{"compound": "CH3NHCHCH2* → CH3NHCCH2* + H* on Ru(0001)", "method": "rev-vdW-DF2", "remark": "not checked against measurements", "reaction energy E_rxn, non-interacting separate adsorbates [eV]": -0.31}
{"compound": "methylated amorphous SiO2 (a model of SiOCH), with 2.8 Si-CH3 and 1.4 OH per nm²", "system": "reaction O-H* + RuCpEt(CO)2 → O-Ru(C5H5)(CO)2* + C2H6 (RuCpEt(CO)2 = dicarbonyl(cyclopentadienyl)(ethyl)ruthenium) at a full inhibitor layer of (dimethylamino)trimethylsilane (bound by SiMe3(NMe2) + H* → SiC3H9* + C2H7N; 0.7 per nm²), 1.45 nm² cell", "method": "optB88-vdW//r2SCAN+rVV10", "remark": "not checked against measurements; one patch of a glass that a learned potential made; the slab may have a lower form", "reaction energy with the products still adsorbed, referenced to the separated reactants [eV]": -0.17, "net reaction energy with reactants and products at infinite separation [eV]": 0.20}
{"compound": "CH2CHCC(a) → CHCHCC(a) + H(a) on IrAl(110)-Al/Ir", "method": "rev-vdW-DF2", "remark": "not checked against measurements", "reaction energy E_rxn, non-interacting separate adsorbates [eV]": -0.33}
{"compound": "otherwise hydrogen-covered silicon (110) surface", "system": "reaction GeH3* + H* → GeH2* + H2(g) (elimination from an adsorbed fragment; the group's H leaves with the other site's H) at two bonded surface atoms (Ge-GeH3 and Ge-H), cell cross-section 1.25 nm² parallel to the surface", "method": "RPBE//r2SCAN+rVV10", "remark": "not checked against measurements; the path's product lies well above the lowest", "reaction energy with products at infinite separation [eV]": 1.40, "reaction energy with products still adsorbed [eV]": 1.43, "ΔE_des of the gaseous product [eV]": -0.03}
{"compound": "HCN* → CN* + H* on Ir(111)", "method": "RPBE//rev-vdW-DF2", "remark": "not checked against measurements", "reaction energy E_rxn, non-interacting separate adsorbates [eV]": 0.02}
{"compound": "amorphous Al2O3", "system": "reaction Al-O + H2O → Al-OH + H-O of one molecule with one Al-O bond, lowest found in a search over such bonds", "method": "PBE0-D3(BJ) on r2SCAN+rVV10 geometries", "remark": "the same calculation in r2SCAN+rVV10 missed its lab check on reaction energies; a learned potential made the glass; the search is unsure in glasses with a metal; the attacked bond doesn't fully break; includes a lasting rearrangement of the glass", "reaction energy ΔE referenced to the isolated molecule and the bare glass, negative if favorable [eV]": -1.01}
{"compound": "breakdown of CH3NH already adsorbed on molybdenum (110) into CH3* and NH*", "method": "optB88-vdW//rev-vdW-DF2", "remark": "not checked against measurements", "reaction energy E_rxn, non-interacting separate adsorbates [eV]": -1.26}
{"compound": "reaction Ru(Me-amd)2(CO)2* → Ru(Me-amd)2(CO)* + CO* on Ru/Si-terminated CsCl-type RuSi(110)", "system": "Me-amd: N,N'-dimethylacetamidinate", "method": "r2SCAN+rVV10//rev-vdW-DF2", "remark": "this method puts whole depositions too far uphill", "reaction energy E_rxn, non-interacting separate adsorbates [eV]": -3.04}